Calculated properties

Formula, Symmetry, Case, Functional, Remark, Result
aluminum nitride AlN, -, "Be_{Al}-Vac_{N} complex, charge +2, atom: Be with 3 N at 1.69 to 1.70 Å, part of the defect", r2SCAN ΔSCF, "such values missed their lab check, which had only other elements; functionals differ on Be's initial-state shifts", "Be 1s BE shift due to initial-state effects, relative to the Be-on-Al defect at q = -1 1.15 eV; core-hole screening contribution to the Be 1s binding-energy shift with respect to substitutional Be_Al with charge -1 0.33 eV"
beta-Ga2O3, -, "Be_{Ga}-H_{i} complex, charge 0, on the Ga site with 4 O at 1.84 to 1.87 Å, atom: Be with 4 O at 1.60 to 1.94 Å, part of the defect", r2SCAN ΔSCF, "such values missed their lab check, which had only other elements; functionals differ on Be's initial-state shifts", "Be 1s BE shift due to initial-state effects, relative to the Be-on-Ga defect at q = -1 0.53 eV; core-hole screening contribution to the Be 1s binding-energy shift with respect to substitutional Be_Ga with charge -1 0.09 eV"
4H-SiC, P63mc, "Be on Si's site next to Ge on Si's site, 4H polytype, charge -2, on the Si site with 4 C at 1.89 to 1.90 Å, atom: Be with 4 C at 1.87 to 1.92 Å, part of the defect", r2SCAN ΔSCF, "such values missed their lab check, which had only other elements; functionals differ on Be's initial-state shifts", "Be 1s BE shift due to initial-state effects, relative to the Be-on-Si defect at q = -2 -0.08 eV; core-hole screening contribution to the Be 1s binding-energy shift with respect to substitutional Be_Si with charge -2 0.01 eV"
cubic BAs, F-43m, "As on B's site next to Be on B's site, charge +1, atom: Be with 4 As at 2.12 to 2.13 Å, part of the defect", r2SCAN ΔSCF, "such values missed their lab check, which had only other elements; one k-point can split like atoms by about 0.3 eV; functionals differ on Be's initial-state shifts", "Be 1s BE shift due to initial-state effects, relative to the Be-on-B defect at q = -1 0.91 eV; core-hole screening contribution to the Be 1s binding-energy shift with respect to substitutional Be_B with charge -1 0.00 eV"